Calculated properties

TaRhCoZn in F-43m; WC; density of states within about 0.2 eV of the Fermi level: 0.833 states/eV per atom; mean Fermi velocity: 2.557 10⁵ m/s
Pt2S2Se4Ta in P3m1, uniaxial strain ε = +1% along [11-20]; DFT-LDA; density of states within about 0.2 eV of the Fermi level: 0.282 states/eV per atom
Cu2NbNi2Rh in Imm2; HISS; density of states within about 0.2 eV of the Fermi level: 0.426 states/eV per atom
AgCoW2 in Pmm2; DFT-LDA; density of states within about 0.2 eV of the Fermi level: 0.841 states/eV per atom; mean Fermi velocity: 3.222 10⁵ m/s